Calculated properties

SevenNet-0 (machine-learned potential) gives phosphorus incorporated on the oxygen sublattice (site 2 of 2) in B2 K3 O6 Y1 (No. 58) (1 of 24 replaced) a ΔE_sub of 5.64 eV.
PET-OMat-S+D3(BJ) (machine-learned potential) predicts that Te substituting for Sb (site 3 of 5) in Ga4Al2AsSb5 (P3m1) (1 in 20) has a ΔE_sub of -0.14 eV.
DFT-PBEsol gives hafnium incorporated on the tantalum sublattice in TaCoSi (tantalum cobalt silicide) (No. 216) (1 of 8 replaced) a ΔE_sub of 0.21 eV.
mBEEF predicts that Br substituting for Se (4-fold site) in Bi2Se3O10 (C2/c) (1 in 6) (remark: doubtful: it includes the strain energy of another functional's geometry) has a ΔE_sub of 5.61 eV.
vdW-DF-cx gives tantalum incorporated on the niobium sublattice (site 1 of 2) in NbS3-I (1 of 8 replaced) (remark: doubtful: it includes the strain energy of another functional's geometry) a ΔE_sub of 0.23 eV.
DFT-r2SCAN gives tin incorporated on the zirconium sublattice in C4 Hf4 N1 Zr1 (No. 160) (1 of 4 replaced) a ΔE_sub of 5.91 eV.
MACE-MPA-0 (machine-learned potential) gives cadmium incorporated on the gold sublattice (site 2 of 5) in Ti-Au compound TiAu9 (No. 12) (1 of 27 replaced) a ΔE_sub of -0.36 eV.
MACE-MPA-0 (machine-learned potential) predicts that P substituting for O (site 1 of 3) in Ruddlesden–Popper Sr3Ti2O7 (I4/mmm) (1 in 28) (remark: doubtful) has a ΔE_sub of 6.98 eV.
DFT-PBEsol gives aluminum incorporated on the indium sublattice in Br1 Cu1 I3 In1 (No. 1) (1 of 5 replaced) a ΔE_sub of -0.79 eV.
PET-OMat-S (machine-learned potential) gives Li substituting for Ag in PdAu4Ag4 (I4/mmm) (1 in 12) a ΔE_sub of -1.01 eV.
DFT-HSE06 predicts that cadmium incorporated on the gold sublattice in Au1 C2 Si1 Ta4 (No. 187) (1 of 4 replaced) has a ΔE_sub of 0.47 eV.
DFT-r2SCAN gives cobalt incorporated on the palladium sublattice in Pd-Sn compound PdSn5 (No. 69) (1 of 4 replaced) a ΔE_sub of 1.39 eV.
r²SCAN+rVV10 gives iron incorporated on the aluminum sublattice (site 2 of 2) in D022 NbAl3 (1 of 27 replaced) a ΔE_sub of 1.30 eV.
DFT-r2SCAN gives lead incorporated on the zirconium sublattice (6-fold site) in Zr3AlC2 MAX phase (No. 194) (1 of 18 replaced) a ΔE_sub of 7.82 eV.
DFT-HSE06 predicts that P substituting for Sb in SnSbTe3 (P21/m) (1 in 8) (remark: doubtful: it includes the strain energy of another functional's geometry) has a ΔE_sub of 0.81 eV.
DFT-HSE06 gives Al substituting for Zn in Rb2ZnGeSe4 (I-42m) (1 in 4) (remark: doubtful: it includes the strain energy of another functional's geometry) a ΔE_sub of 0.57 eV.
MS-B86bl gives bismuth incorporated on the selenium sublattice (site 1 of 3) in Cu3 Sb1 Se4 (No. 31) (1 of 16 replaced) (remark: doubtful: it includes the strain energy of another functional's geometry) a ΔE_sub of 0.91 eV.
PET-OMat-S (machine-learned potential) predicts that tin incorporated on the indium sublattice in La-Pd-In-Al compound La2Pd4InAl (No. 164) (1 of 4 replaced) has a ΔE_sub of -0.27 eV.
PET-OMAD-S (machine-learned potential) gives zirconium incorporated on the tantalum sublattice (14-fold site) in Ta-Mo compound Ta4Mo3 (No. 139) (1 of 20 replaced) a ΔE_sub of 0.61 eV.
DFT-HSE06 predicts that lithium incorporated on the gallium sublattice (14-fold site) in Sc-Co-Ga compound ScCoGa3 (No. 221) (1 of 18 replaced) has a ΔE_sub of -0.18 eV.
DFT-PBEsol gives iron incorporated on the platinum sublattice in Pt-Au-Ag-Zn compound PtAuAgZn (No. 99) (1 of 8 replaced) a ΔE_sub of 1.27 eV.
DFT-HSE06 gives vanadium incorporated on the arsenic sublattice (3-fold site) in As2 Se3 (No. 12) (1 of 12 replaced) (remark: doubtful: it includes the strain energy of another functional's geometry) a ΔE_sub of -1.97 eV.
DFT-HSE06 gives aluminum incorporated on the boron sublattice in Sc2Ni6B (scandium nickel boride) (No. 225) (1 of 4 replaced) a ΔE_sub of 1.18 eV.
DFT-r2SCAN predicts that silicon incorporated on the aluminum sublattice in ordered ZrIn0.5Al0.5 (No. 123) (1 of 8 replaced) has a ΔE_sub of -0.21 eV.
PET-OMAD-S (machine-learned potential) gives antimony incorporated on the germanium sublattice in YGe (yttrium germanide) (No. 62) (1 of 16 replaced) a ΔE_sub of 0.20 eV.
r²SCAN+D4 gives copper incorporated on the cadmium sublattice in K2BaCd2Te4 (potassium barium cadmium telluride) (No. 2) (1 of 6 replaced) a ΔE_sub of 1.64 eV.
DFT-HSE06 predicts that arsenic incorporated on the selenium sublattice in a sheet of Se1 Te1 Zr1 (1 of 12 replaced) (remark: doubtful: it includes the strain energy of another functional's geometry) has a ΔE_sub of 1.54 eV.
DFT-r2SCAN gives zinc incorporated on the palladium sublattice in W-Pd compound WPd12 (No. 204) (1 of 24 replaced) a ΔE_sub of -1.08 eV.
WC gives sodium incorporated on the niobium sublattice in cubic perovskite BaNbO3 (No. 221) (1 of 8 replaced) (remark: doubtful: it includes the strain energy of another functional's geometry) a ΔE_sub of 1.15 eV.
vdW-DF-cx predicts that indium incorporated on the silver sublattice in Ag1 C1 N1 O1 (No. 148) (1 of 6 replaced) (remark: doubtful: it includes the strain energy of another functional's geometry) has a ΔE_sub of 0.09 eV.
DFT-HSE06 gives tin incorporated on the chromium sublattice (site 1 of 2) in TiCrN2 (titanium chromium nitride) (No. 164) (1 of 12 replaced) (remark: not the ground state) a ΔE_sub of 3.96 eV.
AM05 predicts that Bi substituting for In in InGaZnO4 (R3m) (1 in 4) (remark: doubtful: it includes the strain energy of another functional's geometry) has a ΔE_sub of 1.57 eV.